With DD-RSH-CAM with spin-orbit coupling, we obtain for Mg1 Mo3 S4 [P-1] a calculated band-gap energy of 1.84 eV.